* Eu$_{3}$Pt$_{2}$ (R$\bar{3}$), substitutional Sr impurity at the Eu site (SrEu) (10-fold site), 1-in-18 replacement: MACE-MPA-0 (machine-learned potential) substitutional energy 0.37 eV